{"formula": "R8 elemental silicon", "xc": "SCC-DFTB (tight binding)", "polycrystalline shear modulus in the Voigt-Reuss-Hill approximation [GPa]": 61.97, "VRH-averaged elastic modulus E [GPa]": 154.1, "energy relative to the Ia3̄ phase [meV atom⁻¹]": 24.56, "polycrystalline Poisson's ratio ν (Hill average)": 0.243, "calculated Vickers hardness (empirical relation) [GPa]": 9.357, "experiment": "Si (Fd-3m): shear modulus = 67 GPa (polycrystal, 298 K), Young's modulus = 165 GPa (single crystal, whisker), Poisson's ratio = 0.23 (polycrystal), microindentation hardness = 1150 kgf/mm², or 11.28 GPa"}
{"formula": "PbSiSn₂", "sg": "P3m1, #156", "xc": "PET-OMAD-S (machine-learned potential)", "polycrystalline shear modulus in the Voigt-Reuss-Hill approximation [GPa]": 16.53, "VRH-averaged elastic modulus E [GPa]": 43.86, "elastic stiffness constant C11 [GPa]": 64.45, "elastic stiffness constant C12 [GPa]": 31.68, "elastic stiffness constant C13 [GPa]": 26.89, "elastic stiffness constant C33 [GPa]": 79.81}
{"formula": "W2MoSi6", "sg": "C222", "xc": "PBE", "remark": "doubtful", "polycrystalline shear modulus in the Voigt-Reuss-Hill approximation [GPa]": 149.0, "VRH-averaged elastic modulus E [GPa]": 363.5, "polycrystalline Poisson's ratio ν (Hill average)": 0.220, "polycrystalline longitudinal sound velocity [km/s]": 6.960, "shear sound speed (polycrystalline) [km/s]": 4.172, "Debye temperature derived from elastic moduli [K]": 575.4}
{"formula": "N₂OSiTi", "sg": "Cm, #8", "xc": "MACE-MPA-0 (machine-learned potential)", "polycrystalline shear modulus in the Voigt-Reuss-Hill approximation [GPa]": 56.47, "VRH-averaged elastic modulus E [GPa]": 142.0, "polycrystalline Poisson's ratio ν (Hill average)": 0.257, "polycrystalline longitudinal sound velocity [km/s]": 7.563, "shear sound speed (polycrystalline) [km/s]": 4.325, "Debye temperature derived from elastic moduli [K]": 605.5}
{"formula": "niobium monoarsenide", "sg": "I4₁md, #109", "case": "at the lattice parameters of NbP", "xc": "SevenNet-l3i5 (machine-learned potential)", "polycrystalline shear modulus in the Voigt-Reuss-Hill approximation [GPa]": 81.61, "VRH-averaged elastic modulus E [GPa]": 223.4, "elastic stiffness constant C11 [GPa]": 389.8, "elastic stiffness constant C12 [GPa]": 278.8, "elastic stiffness constant C13 [GPa]": 242.7, "elastic stiffness constant C33 [GPa]": 301.9}
{"formula": "SnSi3CGe3", "sg": "Cm", "xc": "MACE-MPA-0 (machine-learned potential)", "polycrystalline shear modulus in the Voigt-Reuss-Hill approximation [GPa]": 24.52, "VRH-averaged elastic modulus E [GPa]": 64.99, "polycrystalline Poisson's ratio ν (Hill average)": 0.326, "calculated Vickers hardness (empirical relation) [GPa]": 3.702, "polycrystalline longitudinal sound velocity [km/s]": 4.558, "shear sound speed (polycrystalline) [km/s]": 2.318}
{"formula": "rock-salt YN", "sg": "Fm-3m", "xc": "SevenNet-l3i5 (machine-learned potential)", "polycrystalline shear modulus in the Voigt-Reuss-Hill approximation [GPa]": 106.0, "VRH-averaged elastic modulus E [GPa]": 258.9, "elastic stiffness constant C11 [GPa]": 285.4, "elastic stiffness constant C12 [GPa]": 90.14, "elastic stiffness constant C44 [GPa]": 111.9}
{"formula": "Ba₂O₆RuZr", "sg": "Fm3̄m, #225", "case": "at the lattice parameters of Ba₂TiRuO₆", "xc": "SevenNet-l3i5 (machine-learned potential)", "polycrystalline shear modulus in the Voigt-Reuss-Hill approximation [GPa]": 93.36, "VRH-averaged elastic modulus E [GPa]": 244.5, "elastic stiffness constant C11 [GPa]": 395.2, "elastic stiffness constant C12 [GPa]": 123.7, "elastic stiffness constant C44 [GPa]": 72.36, "polycrystalline Poisson's ratio ν (Hill average)": 0.310}
{"formula": "CsRbNaScF6", "sg": "P4/nmm", "xc": "rev-vdW-DF2", "polycrystalline shear modulus in the Voigt-Reuss-Hill approximation [GPa]": 25.44, "VRH-averaged elastic modulus E [GPa]": 62.87, "relative energy vs. F4̄3m ordering [meV atom⁻¹]": -4.112, "polycrystalline Poisson's ratio ν (Hill average)": 0.235, "polycrystalline longitudinal sound velocity [km/s]": 4.324, "shear sound speed (polycrystalline) [km/s]": 2.543}
{"formula": "AlAsGaSb", "sg": "Pmm2, #25", "xc": "PBEsol", "polycrystalline shear modulus in the Voigt-Reuss-Hill approximation [GPa]": 33.72, "VRH-averaged elastic modulus E [GPa]": 84.92}
{"formula": "BaCaO₆Ti₂", "sg": "Fm3̄m, #225", "case": "at the lattice parameters of BaSrTi₂O₆", "xc": "r²SCAN", "polycrystalline shear modulus in the Voigt-Reuss-Hill approximation [GPa]": 112.6, "VRH-averaged elastic modulus E [GPa]": 277.4, "elastic stiffness constant C11 [GPa]": 311.9, "elastic stiffness constant C12 [GPa]": 103.0, "elastic stiffness constant C44 [GPa]": 118.3}
{"formula": "GeSi₇", "sg": "I4̄2m, #121", "xc": "PBEsol", "polycrystalline shear modulus in the Voigt-Reuss-Hill approximation [GPa]": 60.63, "VRH-averaged elastic modulus E [GPa]": 148.8, "elastic stiffness constant C11 [GPa]": 152.1, "elastic stiffness constant C12 [GPa]": 60.11, "elastic stiffness constant C13 [GPa]": 60.11}
{"formula": "wurtzite InAs", "sg": "P63mc", "xc": "PBEsol", "remark": "doubtful", "polycrystalline shear modulus in the Voigt-Reuss-Hill approximation [GPa]": 24.44, "VRH-averaged elastic modulus E [GPa]": 64.11, "elastic stiffness constant C11 [GPa]": 91.08, "elastic stiffness constant C12 [GPa]": 46.30, "elastic stiffness constant C13 [GPa]": 31.40, "elastic stiffness constant C33 [GPa]": 110.8, "experiment": "InAs (F-43m): shear modulus = 28 GPa, Young's modulus = 76 GPa (polycrystal)"}
{"formula": "Pb₃SnTe₄", "sg": "Pm3̄m, #221", "xc": "r²SCAN", "polycrystalline shear modulus in the Voigt-Reuss-Hill approximation [GPa]": 26.94, "VRH-averaged elastic modulus E [GPa]": 66.89, "elastic stiffness constant C11 [GPa]": 117.2, "elastic stiffness constant C12 [GPa]": 6.05, "elastic stiffness constant C44 [GPa]": 15.82}
{"formula": "MgCo3O4", "sg": "P3m1", "xc": "MACE-MPA-0 (machine-learned potential)", "remark": "not the ground state", "polycrystalline shear modulus in the Voigt-Reuss-Hill approximation [GPa]": 47.45, "VRH-averaged elastic modulus E [GPa]": 127.9, "elastic stiffness constant C11 [GPa]": 216.8, "elastic stiffness constant C12 [GPa]": 122.2, "elastic stiffness constant C13 [GPa]": 102.1, "elastic stiffness constant C33 [GPa]": 185.3}
{"formula": "InSnO3Br", "sg": "Pmmm", "xc": "MACE-MPA-0 (machine-learned potential)", "polycrystalline shear modulus in the Voigt-Reuss-Hill approximation [GPa]": 48.37, "VRH-averaged elastic modulus E [GPa]": 124.5}